First-principles data

formula, symmetry, case, theory, remark, result, experiment
YInN₂, "Cmmm, no. 65", -, DFT-r2SCAN, doubtful: it includes the strain energy of another functional's geometry, heat of formation -0.98 eV atom⁻¹, -
Ba₂HgZnO₄, "P4/mmm, no. 123", -1% biaxial strain parallel to (001), PBE+D3, -, cell volume per atom 18.6 Å³/atom, -
α-MoB₂, "P6/mmm, no. 191", -1% biaxial strain parallel to (0001), PET-OMAD-S (machine-learned potential), -, softest optical mode frequency at q = 0 (negative if unstable) 316.0 cm-1, -
MgZn3Se2Te2, P3m1, +2.4% biaxial strain in the (0001) plane, AM05, -, harmonic mean of the directional hole effective masses 0.340 m_e; E(ε) − E(0) 8.540 meV atom⁻¹; direction-averaged in-plane stress σip (positive for tension) 2.050 GPa, -
ScInN₂, "P4/mmm, no. 123", -, DFT (LDA), -, elastic modulus C33 337.1 GPa; elastic modulus C44 132.8 GPa, -
Hf₃S₄Se₂, "P3̄m1, no. 164", +0.5% biaxial strain parallel to (0001), PBE+D3(BJ), -, E(ε) − E(0) 0.471 meV atom⁻¹; direction-averaged in-plane stress σip (positive for tension) 0.769 GPa, -
cubic perovskite SrRuO₃, -, P = 12 GPa, DFT-PBEsol, not the ground state, density of states N(E) averaged over approximately EF ± 0.2 eV 0.692 states/eV per atom; spin polarization P close to the Fermi level 8.64 %; maximum local spin moment 0.641 Bohr magnetons, "SrRuO3 (perovskite, Pnma) at ambient pressure: ordered moment = 1.4 μB (for Ru, neutron diffraction)"
In₄Ga₂NSb₅, "P3m1, no. 156", -, PET-OMAD-S (machine-learned potential), without LO-TO splitting, highest-frequency Γ mode without LO–TO splitting 565 cm-1, -
NaTaSe₃, "R3c, no. 161", -, DFT-PBEsol, -, heat of formation -0.70 eV atom⁻¹, -
SiGe, "Cm, no. 8", -, DFT-PBE, -, shortest interatomic distance involving Si 2.374 Å, -
TaTiRe₂, "P2/m, no. 10", -1.5% biaxial strain parallel to (001), DFT-PBEsol, -, density of states N(E) averaged over approximately EF ± 0.2 eV 0.495 states/eV per atom; E(ε) − E(0) 9.504 meV atom⁻¹; direction-averaged in-plane stress σip (positive for tension) -6.587 GPa, -
MgY2NiCu, Cmmm, -, revPBE, -, computed band gap 0.00 eV, -
La2ScAlO6, R-3, -, DFT-PBEsol, -, static k value 33.7, -
TiO₂, "P3₁21, no. 152", -, DFT-PBE, -, polycrystalline shear modulus in the Voigt-Reuss-Hill approximation 14.81 GPa; polycrystalline Young's modulus (Hill) 41.47 GPa; elastic modulus C11 91.97 GPa; elastic modulus C12 52.04 GPa; elastic modulus C13 60.37 GPa, "TiO2 (phase not stated): Young's modulus = 288 GPa (polycrystal, 298 K); TiO2 (rutile, P42/mnm): shear modulus = 111.5 GPa (polycrystal, 298 K)"
LaScGeI₂, -, 2D sheet, HSE03, -, "computed direct gap Eg,dir 0.868 eV", -
In2SbCl, Pmn21, +2% uniaxial strain along [010], TPSS, -, computed band gap 0.25 eV, -